Within HSE06 (relaxed in HSE06) + transition-state theory with r2SCAN prefactors, interstitial H in amorphous In-W oxide (In:W = 14:1) (156-atom sample no. 4) (remark: a learned potential made the glass; the activation energy is too high, to judge by measurements on In-Ga-Zn oxides) is found to have a log10 of the defect's diffusivity in cm²/s (charge +1, at 100 °C) of -16.0, a log10 of the defect's diffusivity in cm²/s (charge +1, at 200 °C) of -13.1, a log10 of the defect's diffusivity in cm²/s (charge +1, at 300 °C) of -11.3 and a log10 of the defect's diffusivity in cm²/s (charge +1, at 400 °C) of -9.9.
Within r2SCAN on r2SCAN+rVV10 geometries, a Br atom (bonded to Ti, and to 2 Rh of the surface; one of 2 alike) of intact adsorbed TiBr4 on bare Rh(111) surface (surface concentration Γ = 1.01 nm⁻²) (remark: partly dissociated, with a bond stretched by over 18%) is found to have a Bader charge of Br (ground state) of -0.43 e, a Bader charge of Br (with the core hole, counting its charge) of 0.00 e, an adsorbate's gain of Bader electrons with the core hole (which overstates the charge transfer) of 0.69 and a range of the initial-state Br 3d5/2 shifts over the like atoms (highest less lowest) of 0.10 eV.
The band of the Al-O stretch of O bonded to Al and three Zn (mixed with the motion of the slab's own bonds; one mode per cell) at the reacting site before the step AlMe2* → AlMe* + Me* (earlier: AlMe3 monomer dissociates at its bond to Me) on bare amorphous InGaZnO4 (cell area 1.2 nm²) was studied in r2SCAN+rVV10 (remark: such values missed their lab check in r2SCAN+rVV10; one small patch, and a learned potential made the glass), where its harmonic wavenumber equals 669 cm-1 and its harmonic wavenumber with D in place of H equals 671 cm-1.
Hf0.25Zr0.75O2:Ge (Pca2₁, Ge on 3.12% of cation sites) (zero stress, single Zr24Hf7GeO64 SQS, homogeneous polarization switching via the tetragonal phase) was studied in HSE06 on r2SCAN+rVV10 geometries, where its calculated band gap (at the transition state) equals 5.82 eV.
Within DFT-LDA, wurtzite-structure ZnO with 2.08% cation-site occupancy by zirconium and 2.08% charge-compensating metal-site vacancies (zero stress, one Zn46ZrO48 SQS supercell, coherent switching path through the planar layered-hexagonal structure) (remark: the same calculation in r2SCAN+rVV10 missed its lab check; real films switch at far lower fields) is found to have an intrinsic coercive field from the path's steepest slope (forward) of 15.9 MV/cm and an intrinsic coercive field from the path's steepest slope (backward) of 16.7 MV/cm.
Within HSE06-D3(BJ)//r2SCAN+rVV10, the reaction La(dmae)3* → La vacancy + La(dmae)3(g) (dmae = 2-dimethylaminoethoxide) at a top La atom (originally bonded to 8 Cl) on LaCl3(10-10) (1.96 nm² cell) (remark: not checked against measurements) is found to have a desorption energy of the etch product of 5.27 eV.
the reaction CH3C(C)CH3* → CH3C(C)CH2* + H* on Al/Ru-terminated RuAl(110) was studied in rev-vdW-DF2, where its C-H distance in the transition state (breaking bond) equals 1.34 Å, its magnitude of the transition state's imaginary frequency (rigid slab) equals 460 cm-1, its net Bader charge on the adsorbate in the transition state equals -0.77 e and its zero-point correction to the forward barrier equals -0.12 eV.
W_i in amorphous TiO2 (net charge +4, Fermi energy at midgap, cell average over ground-state sites) was studied in HSE06 on r2SCAN geometries (remark: not checked against measurements; a learned potential made the glass; charge or spin leaves the guest in some cells), where its solution energy (against a free W atom) equals -11.82 eV.
Within hybrid DFT (HSE06), K on the Al site in CuAu-ordered Ga0.5Al0.5As (chemically ordered alloy) (remark: a charge may not be stable) is found to have a transition level above valence band (0/-1) of 0.64 eV and a transition level below conduction band (0/-1) of 1.21 eV.
The reaction Ga-O + HF → Ga-F + H-O of one molecule with one Ga-O bond in glassy Ga2O3 (3 typical bonds, averaged) was studied in r2SCAN+rVV10 (remark: this method missed its lab check on reaction energies; a learned potential made the glass; the search is unsure in glasses with a metal; many such bonds gave no path; at some sites the attacked bond doesn't fully break; at some sites it includes a lasting rearrangement of the glass), where its reaction energy (from the free gas and the empty glass, negative if favourable) equals -0.47 eV.
Within hybrid DFT (HSE06), S migration by the interstitial mechanism in zinc-blende InP (space group F-43m) (path: the lowest for long-range travel, charge 0) is found to have a migration barrier of 0.97 eV.
Within DFT (r2SCAN), B on Si's site with added H near the interface of HfO2 on Si(001) (8.6 Å into the Si from interface 1, the upper (001) face of Si against HfO2) (remark: one site in one model; one charge is only metastable; the same calculation in HSE06 missed its lab check) is found to have a transition level above valence band of Si (0/-1) of 0.99 eV.
Within ωB97M-V/SMD//B3LYP-D4, the aqueous oxidation of the Si-H bond of Si(OH)3-H by H2O2 with NH3 (3 further explicit waters, etchant at 1 mol/L, its parts already together, multistep oxidation) (remark: this method missed its lab check) is found to have an electronic energy of the reactant complex relative to the separated reactants of -51.6 kJ/mol, an electronic energy of the first transition state relative to the separated reactants (Si-O forms) of -16.4 kJ/mol, an electronic energy of the intermediate relative to the separated reactants (adduct) of -41.9 kJ/mol and an electronic energy of the product complex relative to the separated reactants of -498.5 kJ/mol.
Within TASK, a near-interface As vacancy at Al2O3 on As-terminated GaAs(001) (0.7 Å beneath the top (001) surface of GaAs, As-terminated, in contact with Al2O3, interface 1) (remark: one site in one model; includes a wider rearrangement of the stack; the defect moves or rebonds away from this site; the same calculation in HSE06 missed its lab check) is found to have a transition level above valence band of GaAs (0/-1) of 0.10 eV.
Within harmonic transition-state theory on RPBE//rev-vdW-DF2, the reaction RuCp2* → Ru(cyclo[CCHCHCHCH])(Cp)* + H* on Ru(0001) precovered with 7.5 CO per nm² (surface cell area 1.59 nm²) (remark: may be too fast, as any rise to the separated fragments isn't counted; the reactant is unbound in this method, so this means little) is found to have a log10 of the forward rate constant in s⁻¹ (200 °C) of 8.6, a log10 of the forward rate constant in s⁻¹ (300 °C) of 9.4 and a log10 of the forward rate constant in s⁻¹ (400 °C) of 10.0.
Within LAK on r2SCAN geometries, InAs (F-43m) with F on 3.12% of the As sites (5.6×10²⁰ cm⁻³) (periodic array of neutral dopants, at the undoped r2SCAN+rVV10 lattice, site symmetry mm2, no spin-orbit coupling) (remark: not checked against measurements; other states lie between the host-like edges) is found to have a calculated change in the band gap on doping (between the host-like band edges) of 0.313 eV.